Computed values

(101) face of alpha-cristobalite SiO2 carrying 4.9 hydroxyls per square nanometre as single silanols, N atom (in C6H20Hf2N3O3; bonded to 2 C and Hf; one of 3 alike) of the adsorbed product of the step Hf-O-H* + Hf(NMe2)4 → Hf-O-Hf(NMe2)3* + HNMe2 (earlier: HfCl4 binds at O-H and loses Cl as HCl, then H2O replaces the grafted group's Cl with OH, releasing HCl (three times)), coverage 0.61 per nm² / PBEsol ΔSCF on r²SCAN+rVV10 geometries (remark: not checked against measurements; the product may have lower forms) / core-level N 1s binding-energy shift (relative to N bonded to 2 C and Hf in gaseous Hf(NMe2)4): -0.04 eV
β-Si3N4(0001) surface with 6.0 NH2 and 6.0 NH groups per nm², N atom (in CH5AlN; bonded to 2 H and Al; accepting 3 H bonds from N) of the adsorbed product of the step N-AlMe2* + NH3 → N-AlMe(NH2)* + CH4 (earlier: AlMe3 monomer binds at N-H and loses Me as CH4), coverage 0.67 per nm² / PBEsol ΔSCF on r²SCAN+rVV10 geometries (remark: not checked against measurements; the product may have lower forms) / core-level N 1s binding-energy shift (relative to N bonded to 3 H in gaseous NH3): -3.71 eV